At the LAK on r²SCAN geometries level, an O atom (bonded to 3 Ga; to 1 In and 2 Ga without the defect; 3.70 Å from the defect) at an O vacancy holding one H (charge -1; as H on metal; the missing O was bonded to 3 In and 1 Ga; nearest metals Ga at 1.5 Å, Zn at 1.9 Å, Ga at 2.2 Å, Zn at 3.2 Å and Ga at 3.3 Å) in amorphous InGaZnO4 (remark: such values missed their lab check; a learned potential made the glass; metals trap two of the electrons, and in HSE06 such forms are almost never as stable as charge +1) shows a C_Q(¹⁷O) of 4.30 MHz.